Computed values

According to r2SCAN+D3(BJ), ReW3S4Se4 (Imm2) has an electronic density of states near the Fermi level (within about 0.4 eV) of 0.198 states/eV per atom.

According to DFT (LDA), MoP (P63/mmc) has an electronic density of states near the Fermi level (within about 0.4 eV) of 0.425 states/eV per atom.

According to rev-vdW-DF2, ScMn2Ga5 (I4/mmm) (nonmagnetic calculation) has an electronic density of states near the Fermi level (within about 0.4 eV) of 1.117 states/eV per atom.

According to r2SCAN+D3(BJ), TaSeS (P-3m1) (on the lattice of ZrSeS) has an electronic density of states near the Fermi level (within about 0.4 eV) of 0.701 states/eV per atom.

At the DFT-PBEsol level, Sn3Cd3Se5Te (P4mm) (on the lattice of Sn3Ge3Se5Te) shows an electronic density of states near the Fermi level (within about 0.4 eV) of 0.198 states/eV per atom.

At the v2-sregTM level, VTaS4 (P-1) (remark: doubtful: the average over energy may be far from the value at the Fermi level itself, and can even change the other way) shows an electronic density of states near the Fermi level (within about 0.4 eV) of 0.611 states/eV per atom.

At the DFT-PBEsol level, PtNiGe2 (Pm) shows an electronic density of states near the Fermi level (within about 0.4 eV) of 0.313 states/eV per atom.

At the rev-vdW-DF2 level, ordered HfS1.5Te0.5 (C2/m) (ε = +2% along [010], all other strain components zero) shows an electronic density of states near the Fermi level (within about 0.4 eV) of 0.129 states/eV per atom, an elastic strain energy of 2.757 meV per atom and a stress along the uniaxial loading direction (positive for tension) of 2.024 GPa.

At the vdW-DF2 level, Mg2Y2Rh4SnSi3 (C2/m) (P-1 atomic arrangement with 46% mixed pairs) shows an electronic density of states near the Fermi level (within about 0.4 eV) of 0.469 states/eV per atom.

At the DFT-r2SCAN level, Hf2CN (P4/mmm) shows an electronic density of states near the Fermi level (within about 0.4 eV) of 0.196 states/eV per atom and a relative energy E_rel (reference: Pmm2 ordering) of 0.441 meV per atom.

At the BEEF-vdW level, CrTi5MoN7 (R3m) shows an electronic density of states near the Fermi level (within about 0.4 eV) of 0.458 states/eV per atom, a spin polarization near the Fermi level of -0.09 % and a maximum site-projected spin moment of 2.273 μB.

According to DFT-HSE06, AgCuHgGeSe4 (Ama2) (ε = +2.4% along [100], all other strain components zero) has an electronic density of states near the Fermi level (within about 0.4 eV) of 0.297 states/eV per atom.